{"compound": "tetragonal Be4Si", "space_group": "I4/m, no. 87", "method": "G0W0@r2SCAN", "G0W0 electron lifetime at 2 eV [fs]": 10.8, "inelastic mean free path (IMFP) of 2 eV electrons from G₀W₀ [nm]": 14.5, "inelastic mean free path (IMFP) of 5 eV electrons from G₀W₀ [nm]": 3.5, "quasihole lifetime at 2 eV from one-shot GW [fs]": 7.3, "G0W0 hole inelastic mean free path at 2 eV [nm]": 7.2}